Computed values

According to r2SCAN + a Boltzmann size-effect model, SrAg₂Si₂ (I4/mmm) (monocrystalline with (101) top facet, current flow in the plane of that facet and normal to [010], zero surface specularity) (remark: not checked against measurements; its bulk resistivity comes from a calculation that missed its lab check) has a 295 K resistivity of a square nanowire, 5 nm × 5 nm cross-section of 30.4 μΩ·cm, a 295 K resistivity of a square nanowire, 10 nm × 10 nm cross-section of 19.4 μΩ·cm and a 295 K resistivity of a square nanowire, 20 nm × 20 nm cross-section of 13.7 μΩ·cm.
At the RPBE//rev-vdW-DF2 level, the dissociation of adsorbed 1,3-cyclohexadiene into adsorbed cyclo[CH₂CHCHCHCHCH] and adsorbed H on Ru(0001) (chd: 1,3-cyclohexadiene) shows a forward barrier Ea,fwd, referenced to the adsorbed reactant of 0.10 eV and an ETS relative to the gas-phase reactant of -0.62 eV.
According to r2SCAN meta-GGA, the prismatic stacking fault on (11-20) in Si (P6₃/mmc) (R = 1/2[11̄01], 31 Å between successive fault planes) (remark: not checked against measurements) has a calculated decrease in band gap of 0.058 eV, a valence band edge shift with respect to the perfect crystal of 0.044 eV and a conduction band offset relative to the perfect crystal (positive upward) of -0.014 eV.
According to transition-state theory on rev-vdW-DF2//r2SCAN+rVV10, the etch step NF3(g) → F (on 3 Cu) + NF2 (on 1 Cu) (NF3 breaking its N-F bond) on pristine Cu(111) surface (cell area 0.88 nm²) (remark: not checked against measurements; a structure isn't fully relaxed) has a log10 of the rate of passing over the activation barrier in s⁻¹ per available site, gas reactant at 1 Torr, 25 °C of -1.1, a log10 of the rate of passing over the activation barrier in s⁻¹ per available site, gas reactant at 1 Torr, 250 °C of 0.6, a log10 of the rate of passing over the activation barrier in s⁻¹ per available site, gas reactant at 1 Torr, 600 °C of 1.7 and a log10 of the rate constant (s⁻¹) from the adsorbed state at 25 °C of 8.2.